Calculated properties

Task: estimate the r2SCAN result for the neutral Pt vacancy (V_Pt) (next to 7 Al and 1 Ni) in Pt₃NiCuAl₇ (Amm2, no. 38) (24-atom supercell, referenced to the pure elements).
Answer: formation energy 3.83 eV

Q: What does r2SCAN give for the neutral As vacancy (V_As) (site 1 of 4) in In₂GaAs₂Sb (P1, no. 1) (36 atoms/cell)?
A: The calculated occupied-unoccupied gap is 0.000 eV.

Task: estimate the N12-SX result for the (100) surface of SrCuSeF (P4/nmm) (4.0 Å film).
Answer: IP 4.23 eV

Task: estimate the LDA result for Sc6AsS5 (C2/m).
Answer: density of states N(E) averaged over approximately EF ± 0.4 eV 0.446 states/eV per atom

Task: estimate the PET-MAD-S 1.6 (machine-learned potential) result for Po₃Se (Im3̄m, no. 229).
Answer: formation enthalpy 0.07 eV per atom

Q: What does LDA give for the (010) surface of Ca3Ag2Ge4 (C2/m) (8.7 Å film)?
A: The calculated electronic band gap is 0.00 eV.

Task: estimate the HSE06 result for the (11-20) surface of In5N2PAs2 (R3m) (7.9 Å film).
Answer: calculated Eg^dir 1.070 eV

Task: estimate the HSE12s result for the (100) surface of Na₂BaSiSe₄ (I4̄2m, no. 121) (7.4 Å slab).
Answer: calculated Eg^dir 3.171 eV

Task: estimate the PET-OMat-S (machine-learned potential) result for the (11-20) surface of CaTiSb2 (R3m) (6.0 Å film).
Answer: surface formation energy 0.66 J m⁻²

Task: estimate the LDA result for Ba₃Mn₃Zn₃Se₈S (Cm, no. 8) (far configuration) (remark: not the ground state).
Answer: net magnetic moment of the simulation cell (spin only) 30 Bohr magnetons and largest local magnetic moment (spin contribution) 4.562 Bohr magnetons

Task: estimate the BLYP result for a neutral Al antisite on the Au site (Al_Au) in Sr₂Au₂Al (Fdd2, no. 43) (30 atoms/cell).
Answer: density of states N(E) averaged over approximately EF ± 0.4 eV 0.574 states/eV per atom

Task: estimate the r2SCAN result for Pb substituting for In (Pb_In) in Sc₂InSe (P6₃/mmc, no. 194) (1 out of 8).
Answer: density of states N(E) averaged over approximately EF ± 0.4 eV 0.537 states/eV per atom